Simulation summary

formula, case, theory, remark, result
O-vacancy center near the interface of a nitrided SiO₂ gate dielectric on polar-oriented 4H-SiC, "5.6 Å into the amorphous SiO2 from interface 1, the Si face, (0001), of 4H-SiC against nitrided SiO2, total charge +1, reaction: Si-H-Si → Si-Si + H on a nearby anion", r2SCAN + transition-state theory with a kT/h prefactor, one path at one site in one model; not checked against measurements, log10 of the ZPE-corrected forward rate constant in s⁻¹ at 125 °C -18.8; log10 of the ZPE-corrected forward rate constant in s⁻¹ at 400 °C -5.6; zero-point-corrected log10 of the reverse reaction rate in s⁻¹ at 125 °C -10.8; zero-point-corrected log10 of the reverse reaction rate in s⁻¹ at 400 °C -0.9
an O vacancy near the interface of SiO2 on Si0.75Ge0.25(110) strained to Si, "0.1 Å into the Si0.75Ge0.25 from interface 1, total charge 0, reaction: Si-Si + H2O → Si-OH + H-Si", HISS + transition-state theory with a kT/h prefactor, one path at one site in one model; an end point may not be fully relaxed; not checked against measurements, log10 of the ZPE-corrected forward rate constant in s⁻¹ at 125 °C -6.0; log10 of the ZPE-corrected forward rate constant in s⁻¹ at 400 °C 1.9; zero-point-corrected log10 of the reverse reaction rate in s⁻¹ at 125 °C -14.9; zero-point-corrected log10 of the reverse reaction rate in s⁻¹ at 400 °C -3.3
V_O close to an interface of Si(001)/SiO₂/La-doped HfO₂, "4.8 Å into the amorphous HfO2 from interface 2, the first interface of SiO2 with HfO2, total charge 0, reaction: the O vacancy + H2 → 2 H on its cations", RPBE + transition-state theory with a kT/h prefactor, one path at one site in one model; the reactants have a lower arrangement; not checked against measurements, log10 of the ZPE-corrected forward rate constant in s⁻¹ at 125 °C 10.4; log10 of the ZPE-corrected forward rate constant in s⁻¹ at 400 °C 11.6
defect-free O site near the interface of GeO₂ on the Ge(001) substrate, "0.8 Å into the Ge from interface 2, total charge +1, reaction: H in a bond of the channel → H on the interface's O", r2SCAN + transition-state theory with a kT/h prefactor, one path at one site in one model; not checked against measurements, log10 of the ZPE-corrected forward rate constant in s⁻¹ at 125 °C -0.8; log10 of the ZPE-corrected forward rate constant in s⁻¹ at 400 °C 5.0; zero-point-corrected log10 of the reverse reaction rate in s⁻¹ at 125 °C -11.6; zero-point-corrected log10 of the reverse reaction rate in s⁻¹ at 400 °C -1.4
an O vacancy near the interface of SiO2 on the polar faces of Al0.25Ga0.75N, "5.9 Å into the amorphous SiO2 from interface 1, the metal face, (0001), of Al0.25Ga0.75N against SiO2, total charge 0, reaction: among the atoms of Si-Si + H2, a step that breaks H-H and forms Si-H and Si-H", HISS + transition-state theory with a kT/h prefactor, one path at one site in one model; a more direct path may be much lower; may include a change elsewhere in the stack; the reactants have a lower arrangement; not checked against measurements, log10 of the ZPE-corrected forward rate constant in s⁻¹ at 125 °C -7.2; log10 of the ZPE-corrected forward rate constant in s⁻¹ at 400 °C 1.2